Calculated properties

gaseous V(NCO)3, name: tris(isocyanato)vanadium | ωB97M-V//ωB97X-D3(BJ) (remark: not checked against measurements; a structure keeps a stray imaginary mode) | EA_adiab: 3.12 eV
single Bi atom adsorbed on the pristine β-Mo2N(001) surface, unreacted with the surface | DFT-PBEsol (remark: the same calculation in r2SCAN+rVV10 missed its lab check) | adatom binding energy Eb, free-atom reference (positive = bound): 4.47 eV
SiHCl3 adsorbed on Si-terminated CoSi2(111) precovered with 2.7 Me-amd per nm², 1.49 nm² cell, Me-amd: N,N'-dimethylacetamidinate | rev-vdW-DF2 (remark: this method missed its lab check on clean surfaces; the layer has a lower arrangement that the search missed; the clean surface's cell may differ in width) | adsorption energy difference from the bare surface (positive if weaker): -0.03 eV
YAG (Y3Al5O12) [Ia-3d], interstitial Ag, with the pure elements as reservoirs | hybrid DFT (HSE06) (remark: a lower state may be missing; the guest may have taken a host atom's site; not checked against measurements) | charge-state -1 formation energy (EF at the VB maximum): 13.66 eV
N_O point defect close to the interface of amorphous SiO2 on amorphous InGaZnO4, 3.0 Å from interface 1 in a-InGaZnO4, coordinated by 1 Ga, 1 In and 2 Zn | hybrid DFT (HSE06) (remark: one site in one model; a metastable level; includes a wider rearrangement of the stack; not converged with the cell's size; its depth differs with its charge; this method missed its lab check) | ε(+2/+1) − E_VBM, a-InGaZnO4: 1.24 eV | depth of the (+2/+1) defect level below the conduction band edge of amorphous InGaZnO4: 1.39 eV | ε(+2/+1) − E_VBM, a-SiO2: 1.61 eV | depth of the (+2/+1) defect level below the conduction band edge of amorphous SiO2: 5.86 eV
reaction IrCp(CO)2* → IrCp(CO)* + CO* on Ir(100) | optB88-vdW//rev-vdW-DF2 (remark: the same calculation in rev-vdW-DF2 missed its lab check; it probably has a faster way to split; no saddle, as the path falls straight to the products) | energy of the highest point on the proposed path relative to the gas-phase reactant: -4.43 eV
a Si vacancy near the interface of Si4O5N2 on Si(001), 3.3 Å into the Si from interface 2, at a site bonded to 4 Si | hybrid DFT (HSE06) (remark: one site in one model; the carrier is trapped on other atoms nearby; its rebonding leaves an atom further out short of a bond; a broken-symmetry spin state) | shortest Si-Si distance across the vacancy in charge state -1: 2.47 Å | maximum Hirshfeld spin moment on a single atom (Si), charge state -1: 0.64 μ_B
antipolar orthorhombic (Pbca) Hf0.5Zr0.5O2 with Ti on 12.5% of the cation sites, clamped to the polar phase's (111) plane at -2% biaxial strain, in its own lowest orientation, one quasi-random Hf14Zr14Ti4O64 cell | DFT-PBEsol (remark: not checked against measurements) | minimum pseudocubic lattice parameter: 4.936 Å | intermediate-length cell edge in the pseudocubic setting: 4.993 Å | long-axis lattice parameter of the pseudocubic cell: 5.169 Å
m-HfO2, complex formed by a Cu interstitial defect and a Sn-on-Hf substitution, charge +2, spin 1/2, about C1 symmetry, nucleus: Hf with 7 O at 2.04 to 2.23 Å and 1 Cu at 2.56 Å, 2.56 Å from the atom with the most spin | r²SCAN on HSE06 geometries (remark: hardly checked against measurements for such a metal; the isotropic part lacks core polarization) | A_iso(¹⁷⁷Hf): -5.83 MHz | dipolar ¹⁷⁷Hf hyperfine coupling constant T (A∥ = a_iso + 2T): -0.32 MHz
cubic AsIn [No. 216], sheared along [11-2] on (111) with all other stress components relaxed to a constant 2 GPa hydrostatic tension, stress and strain in excess of their hydrostatic values | DFT (r2SCAN) | Cauchy shear stress τ under 21% shear deformation: 3.24 GPa | Cauchy shear stress τ under 24.5% shear deformation: 3.53 GPa | Cauchy shear stress τ under 28% shear deformation: 3.77 GPa | Cauchy shear stress τ under 31.5% shear deformation: 3.96 GPa | Cauchy shear stress τ under 35% shear deformation: 4.12 GPa | Cauchy shear stress τ under 38.5% shear deformation: 4.20 GPa
silicon-rich amorphous SiN:H containing 13 at.% hydrogen (modeled as Si52N56H16), reaction Si-Si + HCl → Si-Cl + H-Si of one molecule with one Si-Si bond, lowest among the bonds of this kind examined | rev-vdW-DF2 on r²SCAN+rVV10 geometries (remark: the same calculation in r2SCAN+rVV10 missed its lab check on reaction energies; the glass is a bond-switching model) | reaction energy relative to the gas-phase molecule and the pristine glass (negative = exothermic): -0.77 eV
the reaction MoO2(acac)2* → MoO2(acac)* + acac* on Mo(110) precovered with 9.1 NH per nm², 1.75 nm² cell, acac: acetylacetonate | harmonic transition-state theory on rev-vdW-DF2 (remark: this method missed its lab check on clean surfaces' barriers; the layer rearranges into a higher form than its reference, and a lower one may exist; the layer has a lower arrangement that the search missed; the barrier may be too high, as the path starts above the reactants' lowest state; only an estimate, as no saddle converged; may be too fast, as any rise to the separated fragments isn't counted) | 200 °C forward rate constant, log10(k/s⁻¹): -10.8 | 300 °C forward rate constant, log10(k/s⁻¹): -6.5 | 400 °C forward rate constant, log10(k/s⁻¹): -3.4